PBEsol+DMFT run on TiSnTaSe6 (P3m1) finished: largest lasting magnetic moment of any d shell in the paramagnetic regime = 0.054 μ_B, largest equal-time local magnetic moment of any d shell = 1.454 μ_B, quasiparticle mass renormalization = 1.035
r2SCAN run on CrRu₅ (P6̄2m, no. 189) finished: calculated band gap E_g = 0.00 eV